Calculated properties

Sb6WO12 [R-3, rhombohedral] was studied in MS0, where its formation energy equals -1.53 eV/atom.
Within r²SCAN+SOC, intermetallic NiPt2 [I4/mmm, tetragonal] is found to have a density of states within about 0.2 eV of the Fermi level of 0.845 states/eV per atom, a largest spin moment on one atom of 1.002 μB and a largest orbital moment on one atom, in size of 0.072 μB.